[r2SCAN] La3CoCu in P-1, No. 2, (100) surface, non-spin-polarized: work function = 2.64 eV